DFT results

r2SCAN-D4//ωB97X-D3(BJ) predicts that the product complex of the gas-phase protolysis ReF6 + H2O2 → Re(OOH)F5 + HF (doublet) (remark: not checked against measurements; strong spin-orbit coupling is left out) has an enthalpy relative to the separated reactants at 298 K of -73.2 kJ mol⁻¹.
r2SCAN-D4//ωB97X-D3(BJ) gives the post-reactive complex for Rh(CH2CHCH2)3 + Si2Cl6 → Rh(CH2CHCH2)2(SiCl3) + SiCl3CH2CHCH2 (silylation, gas phase) (S = 0) (remark: not checked against measurements) an enthalpy relative to the separated reactants at 298 K of -137.1 kJ mol⁻¹.
r2SCAN-D4//ωB97X-D3(BJ) gives the reactant complex of the gas-phase protolysis Ti(OH)3F + H2O → Ti(OH)4 + HF (singlet) (remark: not checked against measurements) an enthalpy relative to the separated reactants at 298 K of -39.4 kJ mol⁻¹.
PW6B95-D3(BJ)//ωB97X-D3(BJ) predicts that the product complex for the gas-phase ligand-exchange reaction MoF5 + TiCl4 → MoClF4 + TiCl3F (spin multiplicity 2) (remark: not checked against measurements) has an enthalpy relative to the separated reactants at 298 K of -58.8 kJ mol⁻¹.
r2SCAN-D4//ωB97X-D3(BJ) predicts that the post-reaction complex of the gas-phase protolysis Si(NH2)3(OCH3) + NH3 → Si(NH2)4 + CH3OH (S = 0) (remark: not checked against measurements) has an enthalpy relative to the separated reactants at 298 K of 19.0 kJ mol⁻¹.
PW6B95-D3(BJ)//ωB97X-D3(BJ) gives an intermediate in the gas-phase protonolysis reaction PtF6 + CH3SH → Pt(CH3S)F5 + HF (triplet, whose only reacting bonds are the old Pt-F and the new H-F) (remark: not checked against measurements; strong spin-orbit coupling is left out) an enthalpy relative to the separated reactants at 298 K of -261.4 kJ mol⁻¹.
r2SCAN-D4//ωB97X-D3(BJ) gives the product complex of the gas-phase protolysis MoHCp(CO)3 + HCl → MoHCl(CO)3 + CpH (S = 0) (remark: not checked against measurements) an enthalpy relative to the separated reactants at 298 K of 58.9 kJ mol⁻¹.
r2SCAN-D4//ωB97X-D3(BJ) gives the initial complex formed between Sn(CH3)(OH)3 and H2O in the gas phase before protolytic cleavage to Sn(OH)4 and CH4 (S = 0) (remark: not checked against measurements) an enthalpy relative to the separated reactants at 298 K of -44.4 kJ mol⁻¹.